{"compound": "hydroxylated α-cristobalite SiO2(101) (single silanols, 4.9 OH/nm²)", "system": "band of the B-O stretch of O bonded to B and Hf (mixed with the B-O stretch of OH bonded to B and Hf; B-O stretch of O bonded to B and Si; one mode per cell) at the reacting site after the step B-O-H* + HfCl4 → B-O-HfCl3* + HCl (earlier: BCl3 binds at O-H and loses Cl as HCl, then H2O replaces the grafted group's Cl with OH, releasing HCl (twice)), 1.6 nm² cell", "method": "rev-vdW-DF2", "remark": "such values missed their lab check in r2SCAN+rVV10; the product may have lower forms", "ω_harm [cm-1]": 1222}